Compound	Symmetry	Method	Result
SrScSn	Pnma	r2SCAN meta-GGA	magnetisation 0.13 T; spin polarisation at Fermi level 99 %
Hf3Mn2Al	P4/mmm	r2SCAN meta-GGA	states at Fermi level with spin-orbit coupling 0.50 per eV per atom; cohesive energy with spin-orbit coupling 4.85 eV/atom
SnBi	P4/nmm	r2SCAN+rVV10	electrons per atom (filled shells, Sn 5s) 1.7; band centre from the Fermi level (filled shells, Sn 5s) -6.72 eV; electrons per atom (filled shells, Sn 5p) 2.2; band centre from the Fermi level (filled shells, Sn 5p) -3.19 eV; electrons per atom (filled shells, Bi 6s) 1.8; band centre from the Fermi level (filled shells, Bi 6s) -10.87 eV
Sc2ZrN2	Immm	r2SCAN meta-GGA	mean Bader charge (Sc) 1.56 e; mean Bader charge (Zr) 0.92 e; mean Bader charge (N) -2.02 e
Ba2Pt6GaGe	R-3m	r2SCAN meta-GGA	plasma frequency 3.33 eV; rms Fermi velocity 4.47 ×10⁵ m/s; resistivity times mean free path 23.0 ×10⁻¹⁶ Ω m²; lowest plasma frequency 1.78 eV; highest plasma frequency 3.88 eV; resistivity times mean free path along best axis 17.4 ×10⁻¹⁶ Ω m²
SrEu2NpO6	C2/m	r2SCAN meta-GGA	net magnetic moment 0.0 μB per atom
Ca3Mg5Ag	P-62m	r2SCAN meta-GGA	plasma frequency 5.16 eV; rms Fermi velocity 6.47 ×10⁵ m/s; resistivity times mean free path 12.9 ×10⁻¹⁶ Ω m²; lowest plasma frequency 5.00 eV; highest plasma frequency 5.46 eV; resistivity times mean free path along best axis 11.9 ×10⁻¹⁶ Ω m²
ScGaAl2O6	C2/c	r2SCAN meta-GGA	formation energy -3.1 eV per atom
HfTa5C5	C2/m	r2SCAN meta-GGA	elastic constant (C11) 563 GPa; elastic constant (C12) 124 GPa; elastic constant (C13) 191 GPa; elastic constant (C22) 609 GPa; elastic constant (C23) 123 GPa; elastic constant (C33) 562 GPa
Hf3Zr3CuSb2	P-62m	r2SCAN meta-GGA	states at the Fermi level per eV per atom of its element (Hf 5d) 0.84; states at the Fermi level per eV per atom of its element (Zr 4d) 0.81; states at the Fermi level per eV per atom of its element (Cu 3d) 0.20; states at the Fermi level per eV per atom of its element (Sb 5s) 0.007; states at the Fermi level per eV per atom of its element (Sb 5p) 0.058
K3CuZn2F9	C2/m	r2SCAN+U	mean Bader basin volume (K) 17.5 Å³; mean Bader basin volume (Cu) 8.5 Å³; mean Bader basin volume (Zn) 8.3 Å³; mean Bader basin volume (F) 13.4 Å³
MnFeNiSi	F-43m	r2SCAN meta-GGA	mean Bader charge (Mn) 0.61 e; mean Bader charge (Fe) -0.19 e; mean Bader charge (Ni) -0.44 e; mean Bader charge (Si) 0.03 e